Calculations on In$_6$ScSe$_2$S$_6$ in Fm$\bar{3}$m with DFT-r2SCAN yield an E$_{form}$ of -0.82 eV atom⁻¹.
With DFT-r2SCAN, we obtain for AlNa$_2$KF$_6$ in R3 an E$_{form}$ of -3.41 eV atom⁻¹.
With r2SCAN+rVV10, we obtain for HgGeS in Pmn2$_1$ an E$_{form}$ of -0.14 eV atom⁻¹.
Calculations on Cr$_2$Ni$_2$Ge$_2$O$_9$ in P$\bar{3}$c1 with r2SCAN+U yield an E$_{form}$ of -1.86 eV atom⁻¹.
Calculations on IrLuGe in Pnma with DFT-r2SCAN yield an E$_{form}$ of -1.01 eV atom⁻¹.
With DFT-PBEsol, we obtain for VCrGa2 in I4/mmm an E$_{form}$ of -0.04 eV atom⁻¹.
With DFT-r2SCAN, we obtain for CoZn3 in I4/mmm an E$_{form}$ of -0.03 eV atom⁻¹.
With optB86b-vdW, we obtain for lead(IV) sulfide (PbS$_2$) in P2 an E$_{form}$ of -0.35 eV atom⁻¹.
With DFT-r2SCAN, we obtain for Ta$_2$ZrHfO$_9$ in Pm an E$_{form}$ of -3.37 eV atom⁻¹.
With r2SCAN+U, we obtain for Fe5B2N2F10 in P21 an E$_{form}$ of -2.24 eV atom⁻¹.
With DFT-r2SCAN, we obtain for RhNbTa$_2$ in Fm$\bar{3}$m an E$_{form}$ of -0.29 eV atom⁻¹.
Calculations on Mg2Ti3C2O3 in R-3m with DFT-r2SCAN yield an E$_{form}$ of -2.17 eV atom⁻¹.
With r2SCAN+rVV10, we obtain for HgTl$_2$S$_4$ in P2$_1$2$_1$2$_1$ an E$_{form}$ of -0.23 eV atom⁻¹.
With r2SCAN+rVV10, we obtain for CdRbCsSiSe$_4$ in Pca2$_1$ an E$_{form}$ of -1.03 eV atom⁻¹.
With r2SCAN+U, we obtain for Ni$_2$PO$_4$F in P2$_1$/c an E$_{form}$ of -2.05 eV atom⁻¹.
Calculations on Ta$_3$Al$_2$CoSr$_6$O$_{18}$ in Immm with r2SCAN+rVV10 yield an E$_{form}$ of -3.26 eV atom⁻¹.
Calculations on Ga$_2$Zn$_2$Nd in I4/mmm with DFT-r2SCAN yield an E$_{form}$ of -0.57 eV atom⁻¹.
Calculations on Mn$_2$Zn$_2$GeO$_8$ in C2/m with DFT-r2SCAN yield an E$_{form}$ of -1.79 eV atom⁻¹.
Calculations on Ca2BeSi3 in P6/mmm with DFT-r2SCAN yield an E$_{form}$ of -0.47 eV atom⁻¹.
Calculations on LiNaGeP$_2$ in P2/m with DFT-r2SCAN yield an E$_{form}$ of -0.44 eV atom⁻¹.
Calculations on trifluorosulfonium tetrafluoroborate ((SF$_3$)(BF$_4$)) in P$\bar{3}$ with HSE06+D3 yield an E$_{form}$ of -2.28 eV atom⁻¹. In experiments on (SF3)(BF4) (phase not stated), the formation enthalpy is -2025 kJ/mol (298 K).
With r2SCAN+rVV10, we obtain for MoN$_2$H$_2$ in P6$_3$/mmc an E$_{form}$ of -0.56 eV atom⁻¹.
Calculations on CaCo2O4 in Fd-3m with DFT-r2SCAN yield an E$_{form}$ of -1.82 eV atom⁻¹.
With DFT-r2SCAN, we obtain for K$_2$Ge$_2$S$_5$·H$_2$O in P1 an E$_{form}$ of -0.91 eV atom⁻¹.
With DFT-HSE06, we obtain for AgScV2Te4 in P21/m an E$_{form}$ of -0.97 eV atom⁻¹.
With DFT-PBEsol, we obtain for ScHf3Be4Ge4 in P-6m2 an E$_{form}$ of -0.61 eV atom⁻¹.
With DFT-r2SCAN, we obtain for triclinic Ag2BeSe3SiTe in P1, #1 an E$_{form}$ of -0.40 eV atom⁻¹.
Calculations on Mo$_4$NbBiO$_{16}$ in Pma2 with DFT-r2SCAN yield an E$_{form}$ of -2.07 eV atom⁻¹.
Calculations on Pd$_8$SiS in P$\bar{4}$ with DFT-r2SCAN yield an E$_{form}$ of -0.33 eV atom⁻¹.
Calculations on CuAuAl2Te4 in I-42m with DFT-HSE06 yield an E$_{form}$ of -0.45 eV atom⁻¹.
With DFT-HSE06, we obtain for Zn$_4$H$_2$SCl$_4$ in I4$_1$/amd an E$_{form}$ of -0.85 eV atom⁻¹.
Calculations on GaBeCdCuTe$_4$ in I$\bar{4}$ with r2SCAN+rVV10 yield an E$_{form}$ of -0.39 eV atom⁻¹.